DFT results

Y6Pd13Al4 in Im-3m / DFT (r2SCAN) / perceptual lightness L*: 75 / colour parameter a*: 7 / b*: 3 / C* (CIELAB color): 7
FeAu2CrS4 in P-3m1 / DFT (r2SCAN) / G-modulus: 36.5 GPa / Young's modulus: 96.8 GPa / Poisson's coefficient ν: 0.33 / ρ_calc: 7.25 g cm⁻³ / B: 80.8 GPa / elastic anisotropy index Aᵁ: 2.4
Cs2LiCo(CN)6 in Fm-3m / DFT (r2SCAN) / G-modulus: 8.4 GPa / Young's modulus: 22.9 GPa / Poisson's coefficient ν: 0.37 / ρ_calc: 2.83 g cm⁻³ / B: 28.5 GPa / elastic anisotropy index Aᵁ: 2.1
YbPdAl2 in Cmcm / DFT (r2SCAN) / absorption cross section per unit volume of a small sphere in water from 400 to 700 nm: 19 μm²/μm³ / absorption cross section per unit volume of a small sphere in water from 700 to 1350 nm: 5.6 μm²/μm³
CeY3N4 in Cmmm / DFT (r2SCAN) / volume per atom: 15.1 Å^3/atom
CaRh2IrC in P4/mmm / DFT (r2SCAN) / R(450 nm): 53 % / R(550 nm): 56 % / R(633 nm): 58 % / R(650 nm): 58 %
Ag3F4 in I-42d / DFT (r2SCAN) / effective density of states for holes at T = 300 K: 9.4e+19 cm⁻³ / energy separation to the next valence band of the same spin: 0.14 eV / separation of the valence-band edges of the two spin channels: 0.22 eV
NaAu4Ga2 in P21/c / DFT (r2SCAN) / ω_p: 3.73 eV / root-mean-square Fermi velocity: 6.86 ×10⁵ m/s / figure of merit ρ_0λ: 25.5 ×10⁻¹⁶ Ω m² / plasma frequency along the direction where it is lowest: 3.28 eV / maximum plasma energy ħω_p: 4.11 eV / best-axis ρλ: 21.5 ×10⁻¹⁶ Ω m²
Ba3ZnGa in Cmcm / r2SCAN+rVV10 / gallium 4p occupation number per atom: 3.3 / mean energy of the filled gallium 4p states measured from the Fermi level: -0.85 eV
Sc5TaC4 in C2/m / DFT (r2SCAN) / elastic modulus c11: 296 GPa / elastic modulus c12: 65.8 GPa / elastic modulus c13: 52.1 GPa / elastic modulus c22: 298 GPa / elastic modulus c23: 63.4 GPa / elastic modulus c33: 241 GPa
V12Co3Ni in Pmmm / DFT (r2SCAN) / perceptual lightness L*: 87 / colour parameter a*: -2 / b*: 6 / C* (CIELAB color): 6
LiCu3TiSe4 in P-43m / DFT (r2SCAN) / nearest-neighbour Ti–Se distance: 2.40 Å / nearest-neighbour Cu–Se distance: 2.45 Å / nearest-neighbour Li–Se distance: 2.54 Å
K2SnSi6O15 in P-1 / DFT (r2SCAN) / enthalpy of formation: -2.82 eV/atom
ordered Cd0.75Zn0.25O in Cmmm / DFT (r2SCAN) / bulk modulus B_0: 141 GPa
CrVO2Br2 in Pmm2 / r2SCAN+U+rVV10 / magnetisation μ_0M: 0.55 T
Zr4CuSnC2 in P-6m2 / DFT (r2SCAN) / ω_p: 3.38 eV / root-mean-square Fermi velocity: 2.89 ×10⁵ m/s / figure of merit ρ_0λ: 15.2 ×10⁻¹⁶ Ω m² / plasma frequency along the direction where it is lowest: 2.38 eV / maximum plasma energy ħω_p: 3.78 eV / best-axis ρλ: 12.7 ×10⁻¹⁶ Ω m²
HgB2C8N8 in P-3m1 / hybrid DFT (HSE06) / calculated minimum direct energy gap: 6.42 eV / calculated band gap including spin-orbit coupling: 6.28 eV / calculated SOC-corrected minimum direct gap: 6.28 eV
Sc3Pd4In4 in Immm / DFT (r2SCAN) / absorption cross section per unit volume of a small sphere in water from 400 to 700 nm: 20 μm²/μm³ / absorption cross section per unit volume of a small sphere in water from 700 to 1350 nm: 4.3 μm²/μm³
CaMgBi2 in P4/nmm / r2SCAN+rVV10 / EFG tensor eigenvalue V_zz for Ca: 0.10 ×10²¹ V/m² / Ca quadrupolar asymmetry parameter η_Q: 0.00 / absolute value of the nuclear quadrupole coupling constant of calcium: 0.099 MHz / highest nuclear quadrupole resonance frequency of calcium: 0.021 MHz / EFG tensor eigenvalue V_zz for Mg: 0.10 ×10²¹ V/m² / Mg quadrupolar asymmetry parameter η_Q: 0.00
YPt6Al in P4/mmm / DFT (r2SCAN) / G-modulus: 72.3 GPa / Young's modulus: 195 GPa / Poisson's coefficient ν: 0.35 / ρ_calc: 16.7 g cm⁻³ / B: 211 GPa / elastic anisotropy index Aᵁ: 0.46
Zr5Ir2Bi2 in Cmce / DFT (r2SCAN) / enthalpy of formation: -0.70 eV/atom
Ir3InAl2 in P4/mmm / DFT (r2SCAN) / average interband contribution to Im(ε) in the 800–2500 nm range: 21
SrPt2O6 in P-31m / hybrid DFT (HSE06) / calculated band gap: 0.00 eV
Y2ZnNiO6 in R-3 / r2SCAN+U / electron DOS effective mass: 5.6 m_e / N_c at 300 K: 3.3e+20 cm⁻³ / energy of the next conduction band above the lowest one: 0.68 eV / effective mass of a hole (m*_h): 1.8 m_e / effective hole mass for density of states calculations: 5.6 m_e / effective density of states for holes at T = 300 K: 3.4e+20 cm⁻³